hydroxylated α-cristobalite SiO2(101) (single silanols, 4.9 OH/nm²), C atom (in C2H7AlN; bonded to 3 H and C) of the adsorbed product of the step O-AlEt2* + NH3 → O-AlEt(NH2)* + C2H6 (earlier: AlEt3 monomer binds at O-H and loses Et as C2H6), surface coverage 0.61 nm⁻²; HSE06 ΔSCF on r2SCAN+rVV10 geometries (remark: not checked against measurements; the product may have lower forms); ΔBE(C 1s) vs. C bonded to 3 H and C in AlEt3(g): -0.58 eV